Simulation summary

Within hybrid DFT (HSE06), Hf3Au2 [I4/mmm] is found to have a lowest zone-center optical phonon frequency (negative if imaginary) of 82.00 cm-1.